1. RbCaCl3 (space group P4/mbm): HSE06 V/N 30.8 A^3/atom
2. V2CoNi2Si4 (space group I4mm), (100) surface, 7.5 Å slab: r²SCAN average DOS within approximately ±0.2 eV of the Fermi level 0.418 states/eV per atom, spin polarization near EF 19.92 %, highest spin moment of any atom 2.260 μ_B